DFT results

DFT (LDA) gives Ta3Nb4CN6 (space group P3m1) (remark: doubtful: it includes the strain energy of another functional's geometry) an energy of formation of -1.4 eV per atom. rev-vdW-DF2 gives a (001) slab of ZrCrB (space group P4/nmm) (6.7 Å film) a work function of 3.9 eV. PBEsol+D3 gives ordered Cd0.2Hg0.8Te (space group I-4) a shear modulus (Hill average) of 12.10 GPa, a Young's modulus (Hill average) of 33.62 GPa, an elastic constant C11 of 64.28 GPa, an elastic constant C12 of 41.95 GPa and an elastic constant C13 of 46.13 GPa. Measurements on Cd0.2Hg0.8Te (alloy, F-43m) find a Young's modulus of 48.1 GPa (single crystal, (111) face, Bridgman-grown). DFT (r2SCAN) predicts that the (110) surface of Sc2CuSe (space group Cmcm) (10.8 Å film) has a surface energy of 1.4 J/m².